Calculated properties

Q: What does SevenNet-l3i5 (machine-learned potential) give for CdFeSSe (Cm) (remark: doubtful)?
A: The compression modulus is 56 GPa.

Experimentally, Al (fcc, Fm-3m) has a bulk modulus of 76 GPa (298 K, from elastic constants).
Task: estimate the PBEsol result for dhcp Al (P63/mmc).
Answer: compression modulus 82 GPa